Simulation summary

Formula, System, Theory, Remark, Result
MoF2 adsorbed on Mo(110) precovered with 3.6 F per nm², 1.12 nm² cell, r2SCAN+rVV10//rev-vdW-DF2, the same calculation in rev-vdW-DF2 missed its lab check on clean surfaces, "formation energy (against Mo(s), HF(g) and H2(g)) -2.25 eV; change in adsorption energy from the clean surface (positive if weaker) -0.12 eV"
CH2C adsorbed on Sc/Si-terminated ScSi(010) (axes c < a < b), -, r2SCAN+rVV10//rev-vdW-DF2, the same calculation in rev-vdW-DF2 missed its lab check, formation energy (against CH4(g) and H2(g)) 2.69 eV
Si(CH3)(OH)/W(110) adsorption system, -, RPBE//rev-vdW-DF2, the same calculation in rev-vdW-DF2 missed its lab check, "formation energy (against CH4(g), SiH4(g), H2O(g) and H2(g)) -1.26 eV"
Ir(cyclo[C(CHCH3)CHCHCHCH])(CO)2 on Ir(111), -, r2SCAN+rVV10//rev-vdW-DF2, the same calculation in rev-vdW-DF2 missed its lab check, "formation energy (against Ir(s), CH4(g), H2O(g) and H2(g)) 8.42 eV"